Simulation summary

Bi6YNa in P4/mmm, No. 123, +2.25% uniaxial deformation along [001], cell otherwise fixed by GGA-PBEsol → ⟨d_NN⟩ 3.407 Å, distance from sodium to the closest atom in its first coordination shell 3.407 Å, maximum first-shell Na–neighbour separation r_max 3.529 Å
Mo2Si3Ge in Amm2, No. 38 by PET-OMAD-S (machine-learned potential) → G_H 150.1 GPa, Young's modulus (Voigt–Reuss–Hill average) 358.1 GPa, Poisson's ratio (Hill) 0.193, polycrystalline longitudinal elastic wave velocity v_l 7.468 km s⁻¹, polycrystalline transverse sound velocity 4.608 km s⁻¹, θ_D from elastic constants 633.2 K